{"formula": "reduced-density amorphous InGaZnO4 (ρ = 4.75 g cm⁻³)", "case": "O atom (bonded to 1 In, 1 Ga and 1 Zn; to 1 In, 1 Ga and 2 Zn without the defect; 2.94 Å from the defect) at interstitial H (charge -1; as a hydroxyl; nearest metals Ga at 2.4 Å, Zn at 2.6 Å, In at 2.8 Å, Zn at 3.3 Å and Zn at 3.4 Å)", "xc": "r2SCAN", "remark": "not checked against measurements; a learned potential made the glass; metals trap two of the electrons, and in HSE06 such forms are almost never as stable as charge +1; includes a lasting rearrangement of the glass; without the cell's charged background, about 0.2 eV higher per unit of positive charge; with the core hole its sign may differ", "initial-state contribution to the O 1s binding energy shift from the average over O atoms in the defect-free film [eV]": -0.22, "O 1s BE shift (initial state only, same atom, defective minus pristine) [eV]": 0.10}